DFT results

With a mean-field microkinetic model on optB88-vdW//rev-vdW-DF2 (worse than guessing on published processes), we obtain for thermal ALD of Ru on Ru(0001) from RuH2(PF3)4, then O2, then CH3OH (doses: 10 Pa for 2 s then 100 Pa for 10 s then 100 Pa for 10 s, with 5 s purges) (remark: this model missed its lab check; near this end, growth that counts as self-limited may still rise with the dose) a lower limit of the ALD temperature window (scanned from 50 to 400 °C) of 200 °C and a T_max of the ALD window (temperature scan from 50 to 400 °C) of 200 °C.

Calculations on WBr5* → WBr4* + Br* on W(110) with harmonic transition-state theory on r2SCAN+rVV10//rev-vdW-DF2 (remark: the same calculation in rev-vdW-DF2 missed its lab check on barriers; it probably has a faster way to split; further bonds break past the saddle) yield a log10(k1/s⁻¹), forward step, T = 200 °C of 12.1, a log10(k1/s⁻¹), forward step, T = 300 °C of 12.1, a log10(k1/s⁻¹), forward step, T = 400 °C of 12.1, a log₁₀(k_−1/s⁻¹), reverse step, per site with θ = 1 for each reacting adsorbate, T = 300 °C of 1.1 and a log10 γ at 300 °C, γ = reaction probability per gas-surface collision of 0.0.

With HSE06, we obtain for a substitutional fluorine impurity (F_O) in low-density (5.53 g cm⁻³) amorphous InGaZnO4 (O site, original bond lengths Ga–O 1.83 Å, Zn–O 1.98 and 2.49 Å, In–O 2.16 Å, EF at the CBM, referenced to ½F2 and ½O2) (remark: a learned potential made the glass; not checked against measurements; one site in one model; in a larger cell the conduction band may take its electrons) an E_f (q = -1) of 0.65 eV.

Calculations on a surface O atom (bonded to 2 H and Hf; donating an H bond to O; level with the surface's top heavy atom; one of 3 alike) of hydroxylated m-HfO2(-111) with 2.3 terminal OH, 2.3 bridging OH and 2.3 H2O per nm² with r2SCAN on r2SCAN+rVV10 geometries yield a Bader charge on O in the ground state of -1.35 e and a Bader atomic charge q(O) in the core-hole final state, hole charge counted of -0.99 e.